Calculated properties

[rVV10] WTiMo₂Te₈ (P-6m2): density of states within about 0.4 eV of the Fermi level = 0.312 states/eV per atom
[r²SCAN] (10-10) CoPt surface (P-3m1), 6.9-Å-thick slab (remark: doubtful: the cells may differ in a second way, such as a distortion that only some of them made, so their differences needn't come from the stated change): work function = 5.24 eV
[HISS] (110) Cs₂RbGaF₆ surface (Fm-3m), 12.9-Å-thick slab: theoretical band gap = 7.95 eV
[r2SCANh] Cu3PS4 (Pmn21), Se substituting for S (site 1 of 3), 1 in 16: theoretical widest gap near the Fermi level = 1.972 eV, theoretical gap between filled and empty levels = 1.972 eV